We ran GFN1-xTB (tight binding) on B1 GaN and found that its E − E_WZ is 383.9 meV atom⁻¹. When rock-salt ZnO (space group Fm-3m) is calculated with rigid-ion Morse (force field) (remark: doubtful: it includes the strain energy of another functional's geometry), the E − E_WZ is -26.46 meV atom⁻¹. When BN (space group P-6m2) is calculated with PET-OMAD-S (machine-learned potential), the E − E_WZ is 2473 meV atom⁻¹. When AlN (space group P63/mmc) (started as NiAs type) is calculated with DFT-PBE (remark: doubtful: it includes the strain energy of another functional's geometry), the E − E_WZ is 329.3 meV atom⁻¹. We ran r2SCAN+D3(BJ) on CdS (space group P-6m2) and found that its E − E_WZ is 276.0 meV atom⁻¹. We ran DFT (LDA) on InN (space group P63/mmc) and found that its E − E_WZ is 338.2 meV atom⁻¹. When B1 AlP is calculated with GFN1-xTB (tight binding), the E − E_WZ is 179.3 meV atom⁻¹. We ran rSCAN on zinc-blende BP (remark: doubtful: it includes the strain energy of another functional's geometry) and found that its E − E_WZ is -14.29 meV atom⁻¹.